{"compound": "GaIn2P3", "space_group": "No. 25", "system": "neutral indium antisite on the phosphorus site (InP) (site 1 of 4), 24-atom supercell, referenced to the pure elements", "method": "WC", "remark": "doubtful: it includes the strain energy of another functional's geometry", "formation enthalpy [eV]": 2.62}